First-principles data

formula & space group & system & functional & remark & result \\
\hline
gaseous RhCp(py) & - & name: (cyclopentadienyl)(pyridine)rhodium & ωB97M-V//ωB97X-D3(BJ) & - & Rh 4d character of the excess-electron orbital in the rearranged anion 55 %; C 2p character of the excess-electron orbital in the rearranged anion 39 %; root-mean-square (RMS) radius of the attached electron's orbital in the structurally rearranged anion 2.0 Å \\
N₂H₄ on θ-TaN(0001) with a full NH layer in place of the next N layer & - & 1.12 intact molecules per nm² & r2SCAN+rVV10 & not checked against measurements; an idealized termination & adsorption energy, defined as E(adsorbate/surface) − E(surface) − E(free adsorbate) -0.36 eV \\
β-Si3N4 & P63/m & interstitial P & DD-RSH-CAM & a lower state may be missing; this method missed its lab check & (-3/-1) transition level above the valence band 4.98 eV; (-3/-1) transition level below the conduction band 1.90 eV \\
polar dissociation of an isolated HfCl₂(OH)₂ molecule to HfCl₂(OH)⁺ and OH⁻ by electron impact & - & - & B2GP-PLYP-D3(BJ)//ωB97X-D3(BJ) & not checked against measurements & thermodynamic threshold (T = 0 K) 11.36 eV \\
amorphous Ga₂O₃ & - & Ga atom (with a share of the trapped electrons; neighbours O at 1.85, 1.90 and 1.90 Å; nearest metal Ga at 2.58 Å; 1.67 Å from the defect) at an O vacancy (charge 0; the missing O was bonded to 3 Ga; nearest metals Ga at 1.5 Å, Ga at 1.7 Å, Ga at 2.2 Å, Ga at 3.3 Å and Ga at 3.5 Å) & DFT-r2SCAN & a learned potential made the glass & Δn_s in the atomic sphere relative to the same atom without the defect 0.06 \\
the aqueous cleavage of the Si-O bond of SiH(OH)2-OSiH3 (a cluster model of hydrogen silsesquioxane) by HF2⁻ & - & 3 further explicit waters, etchant at 1 mol/L, associative path & LC-ωPBE-D3(BJ)/SMD//B3LYP-D4 & this method missed its lab check & ΔG_RC relative to isolated reactants (T = 25 °C) 14.6 kJ/mol; activation free energy from the separated reactants to the first transition state (Si–F bond formation) at 25 °C 45.1 kJ/mol; ΔG(separated reactants → intermediate adduct) at 25 °C 32.2 kJ/mol; G(TS2) − G(separated reactants) for Si–O bond breaking with H transfer at 25 °C 38.8 kJ/mol; Gibbs free energy change from the separated reactants to the product complex at 25 °C 14.8 kJ/mol \\
titanium disilicide (TiSi₂) & Cmcm & off-center Ni on the Ti site & RPBE + defect scattering theory & not checked against measurements & Δρ_0,avg/c in the dilute limit 105 μΩ cm per at.% \\
amorphous HfO2 on amorphous SiO2 & - & O atom (bonded to 1 Si at 1.61 Å and 1 Hf at 1.94 Å with an angle of 135°; 2.8 Å from the defect's centre; 0.4 Å into the amorphous SiO2 from the interface) at an O vacancy (charge 0; 0.3 Å into the amorphous HfO2 from the interface) in a stack & r2SCAN ΔSCF on HSE06 geometries & atoms' shifts narrowly missed their lab check; one small model of the interface; includes this model's interface dipole & O 1s core-level shift with respect to the mean binding energy in the interior of a-HfO₂ without the defect 0.09 eV \\
clean Co(0001) & - & ordered monolayer of the phosphonic acid C6H7O3P (R-PO(OH)2 → RPO3* + H2, R = phenyl), Γ = 3.81 molecules nm⁻², 2/cell & optB88-vdW on rev-vdW-DF2 geometries & not checked against measurements; noisy by about 0.05 eV & substrate work function before coating 5.24 eV \\
hydroxylated monoclinic HfO2(-111), with 2.3 terminal OH and 2.3 bridging OH per nm² & - & reaction O-H* + SiMe3(NMe2) → O-SiMe3* + HNMe2 (SiMe3(NMe2) = (dimethylamino)trimethylsilane), 1.31 nm² cell, gas at 10 Pa & transition-state theory on r2SCAN+rVV10 & this method missed its lab check on sticking probabilities; the adsorbed and transition states count from slightly different forms of the surface; the reference surface relaxed to a lower form & Arrhenius activation energy at 250 °C, relative to the adsorbed state 0.83 eV; base-10 logarithm of the Arrhenius A factor for reaction from the adsorbed precursor state in s⁻¹ at 250 °C 12.7; log10 of the surface reaction rate constant relative to the adsorbed state, k in s⁻¹, T = 250 °C 4.7 \\
ZrF₄(s) & C2/c & etch reaction ZrF4(s) + pyridine(g) → ZrF4(py)(g) (py = pyridine) & RPBE//r2SCAN+rVV10 & only r2SCAN+rVV10 has a lab check's verdict & ΔE_rxn per atom removed (overall reaction) -0.27 eV \\
amorphous InGaZnO₄ & - & In atom (bonded to 5 O; 3.63 Å from the defect) at interstitial H (charge -1; as H on metal; nearest metals Ga at 1.6 Å, In at 2.5 Å, In at 2.8 Å, In at 3.1 Å and Ga at 3.2 Å) & DFT-r2SCAN & such values missed their lab check, which had only other elements; a learned potential made the glass; usually not the lowest form at this charge & ¹¹⁵In NMR quadrupolar coupling parameter C_Q -100 MHz; electric field gradient asymmetry parameter 0.81 \\
the reaction HCl* → Cl* + H* on Ir(111) precovered with 5.8 CO per nm² & - & 1.03 nm² cell & rev-vdW-DF2 & this method missed its lab check on clean surfaces' barriers & activation barrier relative to the adsorbed reactant 0.05 eV; E_a,rev (from separately adsorbed products) 0.98 eV \\
breaking of the Si–N bond by an aqueous F⁻ ion in a Si(OSiH₃)₂(NH₂)-NHSiH₃ cluster representing silicon oxynitride & - & associative pathway, 3 additional explicit waters, etchant concentration 1 mol/L & r2SCAN-D4/SMD//B3LYP-D4 & this method missed its lab check; the change with temperature is unreliable; ωB97M-V's Si-N barriers are far below those from measured etch rates & base-10 logarithm of the per-bond Eyring rate in s⁻¹ at 80 °C and an etchant concentration of 1 mol L⁻¹ 0.1 \\
CCHC(C)CHCHCC on O/Ru(0001) at an O precoverage of 3.9 atoms/nm² & - & periodic surface cell of 1.02 square nanometres & rev-vdW-DF2 & the layer rearranges into a higher form than its reference, and a lower one may exist & Bader charge on the adsorbate (net) -1.43 e; adsorption-induced work function change -0.61 eV; highest unscaled harmonic adsorbate frequency ω_max 3098 1/cm \\
isolated neutral C–Y atom pair & - & spin-polarized (unrestricted), lowest state found & scalar-relativistic r2SCAN & - & total spin squared ⟨S²⟩ at an interatomic distance of 0.4 Å 0.90; total spin squared ⟨S²⟩ at an interatomic distance of 0.45 Å 0.75; total spin squared ⟨S²⟩ at an interatomic distance of 0.5 Å 0.75; total spin squared ⟨S²⟩ at an interatomic distance of 0.6 Å 0.75; total spin squared ⟨S²⟩ at an interatomic distance of 0.7 Å 0.75; total spin squared ⟨S²⟩ at an interatomic distance of 0.8 Å 0.75 \\
Ir(C₂H₄) adsorbed on Si-terminated IrSi(011) (axes b < a < c) & - & - & r2SCAN+rVV10//rev-vdW-DF2 & the same calculation in rev-vdW-DF2 missed its lab check & reaction energy of formation from solid iridium, gaseous CH₄ and gaseous H₂ 1.86 eV \\
non-crystalline In–Ga–Zn oxide with [In]:[Ga]:[Zn] = 1:1:4 & - & Zn atom (bonded to 4 O; 3.85 Å from the defect) at an O vacancy holding one H (charge +1; as H on metal; the missing O was bonded to 2 Ga and 1 Zn; nearest metals Zn at 1.9 Å, Ga at 1.9 Å, Ga at 1.9 Å, Ga at 3.2 Å and Ga at 3.4 Å) & HSE06 on r2SCAN geometries & such values missed their lab check; a learned potential made the glass & nuclear quadrupole coupling constant C_Q of ⁶⁷Zn 17.8 MHz \\
ZrO₂:Ga (Pca2₁, 6.25% cation-site substitution, 1.56% of O sites vacant for charge balance) & - & (111)-oriented film at +3% biaxial strain, single Zr₃₀Ga₂O₆₃ special quasirandom structure & r2SCAN+rVV10 & not checked against measurements; the polar phase is strongly distorted & lattice constant a 5.313 Å; unit-cell parameter b 5.123 Å; lattice parameter c 5.107 Å \\
Pca2₁ ZrO₂ with 3.12% Y on cation sites and 1.56% F on anion sites & - & cell and ions relaxed to zero stress, single Zr₃₁YO₆₃F SQS cell & DFT-PBEsol & - & mean static relative permittivity at constant strain 26.0; static dielectric tensor component ε_11 at fixed strain, with 1 along the long axis a 22.4; clamped static relative permittivity along b 28.4; ε_c at fixed strain (static, polar axis) 27.3 \\
silicon-I & - & substitutional B neighboring substitutional Ge (B(Si)–Ge(Si)), charge state -1, C_3v symmetry & RPBE at r2SCAN's lattice & - & mean bond length d_B–Si from the defect B to its 3 nearest Si atoms (64-atom host supercell, 1×1×1 k-mesh) 2.077 Å \\
bare Cu(111) & - & N atom (in N2; bonded to N) of reacted N2O (split into N2 (on Cu) and O (on Cu)), coverage 1.14 per nm² & PBEsol ΔSCF on r2SCAN+rVV10 geometries & other products may be lower & N 1s XPS peak position on a Fermi-referenced binding-energy scale calibrated with one measured line 399.72 eV \\
regular O atom near the a-Al₂O₃/a-InGaZnO₄ interface & - & 5.1 Å into the amorphous Al2O3 from interface 1, total charge +1, reaction: O-H → H on another O, sought towards the channel's middle & DFT-HSE06 & one path at one site in one model; not checked against measurements & forward reaction barrier 0.57 eV; activation energy for the reverse reaction, E_a,r 0.82 eV; total-energy change from initial to final state -0.24 eV \\
unimolecular decomposition GeH₃(SiH₃)⁻ → SiH₃ + GeH₃⁻ in vacuum & - & - & ωB97M-V//ωB97X-D3(BJ) & not checked against measurements; the ion is at best metastable & fragmentation energy at 0 K 1.05 eV \\